Computed values

HSE06 run on Ca₃SnTe₄ [#123] finished: theoretical minimum direct band gap = 0.97 eV, theoretical band gap with SOC = 0.84 eV, theoretical minimum direct band gap with spin-orbit coupling = 0.84 eV
r²SCAN run on Ba₂PdGe [#38] finished: average net Bader charge per Ba atom = 1.14 e, average net Bader charge per Pd atom = -1.15 e, average net Bader charge per Ge atom = -1.14 e